Simulation summary

[PBEsol] Rb₂NaHgF₆ (Fm3̄m, #225): density of states within about 0.4 eV of the Fermi level = 0.501 states/eV per atom